Simulation summary

A defect pair of a Hf dopant on a Ga site and an O interstitial in beta-gallium oxide (charge 0, spin 1/2, on the Ga site with 6 O at a mean 2.00 Å, about C1 symmetry, nucleus: Ga with 6 O at 1.86 to 2.19 Å, 3.34 Å from the atom with the most spin) was studied in r2SCAN on HSE06 geometries (remark: this charge is never the stable one), where its nuclear quadrupole coupling constant (NQCC) of gallium-69 equals -24.7 MHz and its net spin within the atom's Voronoi cell equals -0.002 electrons.
Within LC-ωPBE-D3(BJ)/SMD//B3LYP-D4, the aqueous cleavage of the Si-O bond of Si(OH)2F-OSiH3 (a cluster model of SiO2) by F⁻ (2 further explicit waters, etchant at 1 mol/L, associative path) (remark: this method missed its lab check) is found to have an activation free energy at 25 °C (largest rise from the reactants or any earlier minimum) of 56.6 kJ mol⁻¹ and a base-10 logarithm of the per-bond Eyring rate in s⁻¹ at 25 °C and an etchant concentration of 1 mol L⁻¹ of 2.9.
Within CCSD(T)//ωB97X-D3(BJ), gaseous CuCp(OH2) (name: aqua(cyclopentadienyl)copper) (remark: not checked against measurements; this method's vertical and adiabatic electronic energies are in an impossible order, so at least one is poor) is found to have an electron affinity at the fixed neutral geometry of 0.28 eV and an adiabatic electron affinity (AEA) with the anion as a loose complex of fragments of 0.20 eV.
Within HSE06 ΔSCF on r2SCAN geometries, a Ga atom (with a share of the trapped electrons; neighbours O at 1.84, 1.91 and 2.04 Å; nearest metal Zn at 2.41 Å; 4.08 Å from the defect) at interstitial H (charge -1; as a hydroxyl; nearest metals Zn at 2.2 Å, Ga at 2.5 Å, Zn at 2.5 Å, Zn at 2.7 Å and Ga at 3.0 Å) in Ga-Zn-O in the amorphous phase (Ga:Zn at. ratio 1:1) (remark: not checked against measurements; a learned potential made the glass; metals trap two of the electrons; without the cell's charged background, about 0.2 eV higher per unit of positive charge) is found to have a ΔE_B(Ga 2p) with respect to the pristine-film Ga average of -1.17 eV.
Within DD-PBE0 on HSE06 geometries, a Sc dopant on a Sn site in tetragonal rutile tin dioxide (charge +1, spin 1, about C2v symmetry, nucleus: Sn with 6 O at 2.04 to 2.07 Å, 4.73 Å from the atom with the most spin, mean of 2 alike) (remark: the isotropic part lacks core polarization) is found to have a ¹¹⁹Sn isotropic hyperfine parameter of 5.60 MHz and an axial component b of the tin-119 hyperfine tensor (A∥ = A_iso + 2b) of 0.08 MHz.
a bilayer of ZrSSe (S-Zr-Se from the bottom) on PtSe2 in AbC AcB stacking (sites lettered from the bottom, anions in capitals, strained to a common lattice) was studied in optB86b-vdW (remark: not checked against measurements; sensitive to the choice of valence shells), where its interlayer spacing d (between the facing atomic planes) equals 3.030 Å.
Within HSE06 ΔSCF on r2SCAN+rVV10 geometries, a C atom (in C4H11O2Si; bonded to 3 H and C; one of 2 alike) of the adsorbed product of the step O-Si(OEt)3* → O-SiH(OEt)2* + MeCH=O (earlier: Si(OEt)4 binds at O-H and loses OEt as EtOH) on α-cristobalite SiO2(101) with 4.9 single silanols per nm² (coverage 0.61 per nm²) (remark: not checked against measurements; the product may have lower forms) is found to have a shift in C 1s core-electron binding energy from that of C bonded to 3 H and C in gas-phase Si(OEt)4 of 0.14 eV.
Within r2SCAN+rVV10//rev-vdW-DF2, I abstraction from adsorbed SiIOC(CH3)(CHC(CH3)(O)), giving SiOC(CH3)(CHC(CH3)(O))* + I*, on Co/Si-terminated CoSi2(110) (remark: not checked against measurements) is found to have a reaction energy with each species adsorbed separately of 0.01 eV.
Within HSE06 hybrid DFT, an adatom of W on free-standing monolayer WSe2 (2H) under 4% biaxial tension (remark: the adatom has sunk in, nearly as a split interstitial; the same atoms are lower as another defect; not checked against measurements) is found to have an E^f[D^0] with bcc W as the W reservoir of 5.44 eV, a formation energy at q = 0 under tungsten-rich conditions of 5.44 eV and a formation energy at q = 0 under selenium-rich conditions of 7.25 eV.
A Co dopant on a Mg site in magnesium cadmium telluride (Mg3CdTe4) (P-43m) (an ordered alloy, with the pure elements as reservoirs) was studied in HSE06 hybrid DFT (remark: a hybrid suits this metal reservoir poorly; not checked against measurements), where its energy of defect formation with the Fermi level at the gap centre equals 1.19 eV, its most stable charge state with the Fermi level at midgap equals 0.00 e, its formation energy (charge 0, Fermi level at VBM) equals 1.19 eV and its formation energy (charge -1, Fermi level at VBM) equals 3.47 eV.
A Ga atom (bonded to 3 N at 1.87 to 1.89 Å; 0.0 Å from the defect's centre; 1.0 Å into the GaN from the interface) at a Ga dangling bond (backed by three N) (charge +1; 1.0 Å into the GaN from the interface) in a stack of (1-100) GaN capped with SiO2 was studied in HSE06 ΔSCF (remark: atoms' shifts narrowly missed their lab check; one small model of the interface), where its Ga 2p chemical shift relative to the same atom in the absence of the defect equals 2.09 eV.
Within DFT (PBEsol), Pb-substituted perovskite BaTiO3 (4 Pb on Ba sites per 8 formula units) (one quasi-random cell, stress-free, space group P42mc) (remark: not checked against measurements) is found to have a minimum Γ-point optical phonon wavenumber (40-atom cell, without LO/TO splitting) of 51 cm⁻¹ and a highest Γ-point optical phonon frequency (40-atom cell, without LO-TO splitting) of 788 cm⁻¹.
Within r2SCAN meta-GGA, an extra Co atom in amorphous Y2Si2O7 (charge +2, mean over cells) (remark: a learned potential made the glass) is found to have a Bader charge on the cobalt (Co) atom at the migration transition state of 1.34 e, a net spin moment at the migration saddle point of 3 Bohr magnetons, a closest-atom distance from Co in the transition-state configuration for migration of 1.94 Å and a strain energy of the glass at the transition state of migration of 3.60 eV.
Within r2SCAN on r2SCAN+rVV10 geometries, a freestanding ZrO2 membrane with (001) faces and 6 cation layers, derived from the polar oIII polymorph (Pca2_1) (polar axis c, 1×2 cell, with 2 × (OH⁻ added on the positive face and H⁺ added on the negative face), doped with 2 Dy for Zr and 1 O vacancy per 53 Å² cell, dopants in the outermost cation layer at the polarization's positive face) (remark: not checked against measurements; includes a lasting rearrangement of the host; sensitive to the arrangement of H) is found to have a vacuum-level offset of the doped film minus that of the undoped film (positively polarized surface relative to negatively polarized surface) of 0.25 eV.
Within LC-ωPBE-D3(BJ)/SMD//B3LYP-D4, the aqueous reaction HF + Sc(OH)2(NHScCl2(H2O))(H2O) → Sc(OH)2(NH2)(H2O) + ScFCl2(H2O) (undissociated molecules at 1 mol/L in pure water, no explicit solvent) (remark: checked against only a few measurements; the continuum hydrates HF too weakly) is found to have a Gibbs free energy of reaction at 25 °C of -101.5 kJ mol⁻¹.
A C atom (bonded to H and 2 O) of intact adsorbed HCOOH on aminated monoclinic HfO2(001) (bridging NH2: 3.8 nm⁻², bridging OH: 3.8 nm⁻²) (coverage 0.95 per nm²) was studied in r2SCAN on r2SCAN+rVV10 geometries (remark: the surface is metastable, as it has a lower form; at best metastable, as a reacted form is lower), where its Bader effective charge of carbon in the ground state equals 1.64 e.
Within HSE06 on r2SCAN+rVV10 geometries, ZrO2:(Al,Ta) in the polar Pca2₁ phase, on 6.25% and 6.25% of cation sites respectively (clamped to the polar phase's (001) plane at +2% biaxial strain, in its own lowest orientation, one quasi-random Zr28Al2Ta2O64 cell) (remark: not checked against measurements) is found to have a ΔE relative to the m-phase film of 72.9 meV per formula unit.
Within RPBE//rev-vdW-DF2, CH3NH2 adsorbate on Mo5Si3(110), Si-terminated (remark: the same calculation in rev-vdW-DF2 missed its lab check) is found to have an adsorption energy, with more negative values meaning stronger binding of -0.41 eV and an E_form (ref. CH4(g), NH3(g), H2(g)) of 0.75 eV.
Within HSE06 hybrid DFT, interstitial Rh in beta-Si3N4 (P63/m) (charge 0, spin 1/2, about C1 symmetry) is found to have a summed spin population Σρ(N) of 0.13 electrons, a summed spin population Σρ(Rh) of 0.88 electrons and a summed spin population Σρ(Si) of -0.01 electrons.
Within HSE06 hybrid DFT, an Y dopant on a Ca site in alpha-calcium fluoride (net spin 0 μB at charge +1 and 1 μB at charge 0) (remark: one charge is never the lowest (negative U); such energies were too low in their lab check) is found to have a vertical optical ionization energy, electron to the conduction band, initial charge state 0 of 2.35 eV and a vertical optical emission energy, defect to valence band, charge 0 before capture of 7.10 eV.
Within rev-vdW-DF2, the reaction NiCl2* → NiCl* + Cl* on Ni-terminated δ-Ni2Si(100) (axes b < a < c) precovered with 13.4 Si per nm² (1.05 nm² cell) (remark: this method missed its lab check on clean surfaces' barriers; the surface itself rearranges; the saddle is mainly another motion than the bond's breaking) is found to have an activation barrier for the back reaction starting from separately adsorbed products of 0.78 eV.
the Si-C bond scission of Si(OH)3-CH2F by water in aqueous solution (cluster model of an as-made or plasma-exposed low-k film) (3 further explicit waters, in pure water, associative path) was studied in r2SCAN-D4/SMD//B3LYP-D4 (remark: this method missed its lab check), where its activation free energy at 25 °C (largest rise from the reactants or any earlier minimum) equals 164.0 kJ mol⁻¹ and its per-bond log10 TST rate (rate in s⁻¹) in water alone at T = 25 °C equals -15.9.
the reaction Co(tmeda)Cl2* + Al* → Co(tmeda)Cl* + AlCl* on Co(0001) (tmeda: tetramethylethylenediamine) was studied in harmonic transition-state theory on optB88-vdW//rev-vdW-DF2 (remark: the same calculation in rev-vdW-DF2 missed its lab check on barriers; a pose with a barely broken bond is lower; only an estimate, as no saddle converged), where its common logarithm of the rate constant of the back reaction in s⁻¹ per site, at 300 °C and unit coverages equals 7.7.
Within r2SCAN meta-GGA, an O atom (bonded to 2 In and 2 Zn; 2.35 Å from the defect) at interstitial H (charge -1; as a hydroxyl; nearest metals Zn at 2.5 Å, In at 2.5 Å, Zn at 2.6 Å, In at 2.7 Å and Zn at 2.7 Å) in In-Zn-O in the amorphous phase (In:Zn at. ratio 1:3) (remark: not checked against measurements; a learned potential made the glass; it may ionize in a larger cell; metals trap two of the electrons, and in HSE06 such forms are almost never as stable as charge +1; without the cell's charged background, about 0.2 eV higher per unit of positive charge; with the core hole its sign may differ) is found to have an initial-state O 1s binding energy relative to the average for oxygen in the defect-free film of 0.09 eV and an initial-state oxygen 1s core-electron binding energy minus that of the same atom without the defect of 0.33 eV.